{"compound": "FE PbTiO₃ (tetragonal, P4mm, (001) orientation) contacted on both sides by TiN(001) electrodes shorted together", "system": "16 cation planes thick, ending in TiO2 below and PbO above, rock-salt TiN strained to fit the film, abrupt single-domain model, polarized away from the top interface", "method": "r2SCAN+rVV10", "remark": "not checked against measurements; the electrode is strained by up to 8.1%; sensitive to the k-mesh; carriers spilled into the film in r2SCAN+rVV10, so barriers and fields reflect a pinned band edge, not the interface", "D (mid-film) [μC/cm2]": 84.1}
{"compound": "t-BaTiO₃(001) (space group P4mm) between Co-terminated CoAl(001) electrodes in short circuit", "system": "16 cation planes thick, ending in TiO2 below and BaO above, CsCl-type CoAl strained to fit the film, abrupt single-domain model, polarized away from the top interface", "method": "r2SCAN+rVV10", "remark": "not checked against measurements; sensitive to spin; carriers spilled into the film in r2SCAN+rVV10, so barriers and fields reflect a pinned band edge, not the interface", "D (mid-film) [μC/cm2]": 26.8}